DFT results

crystal	symmetry	case	theory	remark	result
GaTi₂C	R3̄m	-	DFT (LDA)	doubtful: it includes the strain energy of another functional's geometry	E_form -0.79 eV/atom
Al₆Ga₂Sr	P4/mmm	neutral gallium-site vacancy (V_{Ga}), cell size N_atoms = 36	WC	doubtful	DOS near EF (about ±0.4 eV) 0.400 states/eV per atom
Rb2N3I	P4/mbm	(100) surface, 9.3 Å film	DFT-PBEsol	-	surface energy γ 0.17 J m⁻²
antifluorite Na₂Se	Fm3̄m	arsenic-for-selenium substitution (As_{Se}), 1 in every 8 substituted	rMGGAC	-	cell spin magnetic moment 1 μB; maximum spin magnetic moment on a single atom 0.353 μB
WTaS₃Te	P1	neutral tellurium-on-tantalum antisite defect (Te_{Ta}) (6-fold site), cell size N_atoms = 24	r2SCAN+rVV10	-	average outward movement of the atoms coordinating the defect site 0.138 angstrom; max. displacement of host atoms 0.203 angstrom
VTiHf₂O₈	Pmmm	neutral hafnium-site vacancy (v_{Hf}) (site 2 of 2), cell size N_atoms = 36	r2SCAN+D3(BJ)-ATM	-	cell spin magnetic moment 1 μB; maximum spin magnetic moment on a single atom 0.485 μB
Ru₆NbTa₂Ti₃	P4mm	tungsten-for-tantalum substitution (W_{Ta}) (site 2 of 2), 1 in every 4 substituted	optB88-vdW	doubtful: it includes the strain energy of another functional's geometry	ΔE_sub 1.27 eV
Ir₄LaB₄	P4₂/n	aluminum-for-boron substitution (Al_{B}), 1 in every 16 substituted	SG4	-	DOS near EF (about ±0.4 eV) 0.317 states/eV per atom
In₃CuRh₂La₃	P6̄2m	-	DFT-r2SCAN	-	lattice parameter a 7.605 angstrom; unit cell dimension c 4.159 angstrom; calculated density 8.216 g/cm^3; average nearest-neighbor distance 2.916 angstrom; minimum interatomic distance 2.772 angstrom
Mg₂SiO₄	P3̄m1	sodium-for-magnesium substitution (Na_{Mg}) (site 1 of 2), 1 in every 12 substituted	DFT-r2SCAN	-	ΔE_sub 4.64 eV
ZnCa₃N	Pm3̄m	sulfur-for-nitrogen substitution (S_{N}), 1 in every 8 substituted	DFT-r2SCAN	-	lattice parameter a 4.933 angstrom; average distance from the impurity site to the 6 nearest atoms 2.667 angstrom; volume change per atom 4.016 %
Cu₂Co	Fm3̄m	-	DFT-PBEsol	without LO-TO splitting	highest phonon wavenumber at q = 0 (without LO–TO splitting) 260 cm^-1
ScRhAu2	I4/mmm	-	DFT-PBEsol	-	DOS near EF (about ±0.2 eV) 0.364 states/eV per atom; mean Fermi velocity ⟨vF⟩ 3.724 10⁵ m/s; Voigt–Reuss–Hill shear modulus 71.55 GPa; isotropic Young's modulus in the Voigt–Reuss–Hill (VRH) scheme 188.7 GPa; elastic stiffness constant C11 240.9 GPa; elastic stiffness constant C12 157.1 GPa
zircon VLuO₄	-	cadmium-for-lutetium substitution (Cd_{Lu}), 1 in every 8 substituted	vdW-DF2	doubtful: it includes the strain energy of another functional's geometry	ΔE_sub 9.00 eV
K₂Po	Fm3̄m	(111)-oriented surface, 14.3 Å thick layer	WC	-	E_vac − E_CBM 1.87 eV
Mg₆TeSe₅	C2/m	-	DFT-PBEsol	-	ε(0) 19.7